1. unsupported (111) nanosheet comprising 2 cationic layers of orthorhombic Pca21-HfO<sub>2</sub>, polar along c, both faces bare: LDA on r2SCAN+rVV10 geometries (remark: not checked against measurements; includes the effect of the field from its faces' net charge) excess energy per surface area (mean of both faces, relative to the crystal) 1.526 J/m², energy relative to the bulk monoclinic (P21/c) phase 1117.8 meV per cation
2. unsupported (001) nanosheet comprising 2 cationic layers of orthorhombic Pca21-ZrO<sub>2</sub>, polar along c, unpassivated, lateral cell optimized, areas and face polarities as cut: r2SCAN+rVV10 (remark: not checked against measurements; the film left that phase as it relaxed, and what it became depends on the search) excess energy per surface area (mean of both faces, relative to the crystal) 0.983 J/m², energy relative to the bulk monoclinic (P21/c) phase 853.5 meV per cation, vacuum level at the polarization's positive face minus that at its negative face 0.00 eV
3. a free-standing (101) film of 8 cation layers cut from polar orthorhombic (Pca21) Hf0.5Zr0.5O2, polar axis c, Hf and Zr in alternate planes, with 3 × (O replaced by NH) on each face per 37 Å² cell: LDA on r2SCAN+rVV10 geometries (remark: not checked against measurements; includes the effect of the field from its faces' net charge; it may have no barrier to the lower form; only metastable) excess energy per surface area (mean of both faces, relative to the crystal and free NH3 and H2O at 0 K) 3.450 J/m², energy relative to the bulk monoclinic (P21/c) phase and free NH3 and H2O at 0 K 1033.9 meV per cation, energy change from the bare film (per O replaced by NH, taking up NH3 and giving off H2O, negative if favorable) 1.067 eV